Computed values

Task: estimate the WC result for MoPt2-type VPt2 [Immm] (-1.5% biaxial strain in the (010) plane).
Answer: D(E) averaged from about 0.2 eV below to about 0.2 eV above EF 0.664 states/eV per atom and mean Fermi velocity ⟨vF⟩ 4.865 10⁵ m/s

Task: estimate the r2SCAN result for monoclinic Li2Ga2STe3 [C2, monoclinic] (remark: without LO-TO splitting).
Answer: highest-frequency Γ mode without LO–TO splitting 356 cm⁻¹